an N dangling bond (backed by two Si) with S in place of the N near the interface of Si3N4 on Si(001), 4.1 Å into the amorphous Si3N4 from interface 2 by DFT-r2SCAN (remark: one site in one model; not checked against measurements) → passivation reaction energy (negative if exothermic) exchanging atoms with orthorhombic S8 and N2 molecules (Fermi level at mid-gap of Si) 0.63 eV